crystal, symmetry, case, theory, remark, result
Cs4KCuO2S, P4/mmm, -, MACE-MPA-0+D3(BJ) (machine-learned potential), -, formation energy -1.1 eV/atom
KBrCl2, P6_3/mmc, -, HISS, -, calculated energy band gap 4.3 eV
NbMo2Si6, C222, -, HSE12s, -, density of states N(E) averaged over approximately EF ± 0.2 eV 0.226 states/eV per atom
CaPdRuSi2, I-4m2, -, DFT-PBEsol, -, elastic tensor component C33 205.6 GPa; elastic tensor component C44 73.58 GPa; Poisson's ratio from the Hill-averaged bulk and shear moduli 0.250; aggregate compressional wave velocity VP 6.215 km/s; polycrystalline transverse sound velocity 3.586 km/s; Debye temperature (elastic) 464.7 K
AgSnF6, P-1, (001)-plane biaxial strain: +3%, OFR2, -, density of states N(E) averaged over approximately EF ± 0.2 eV 0.619 states/eV per atom
ZrPt2Zn, Fm-3m, -, DFT-HSE06, -, cell volume per atom 17 Å3/atom
CoCu4Sn, F-43m, -, DFT-r2SCAN, not the ground state; doubtful, magnetic moment 0.3 Bohr magnetons per atom
LaBiRuAlO6, R3, -, DFT-PBEsol, without LO-TO splitting, ω_max(Γ) 705 cm^-1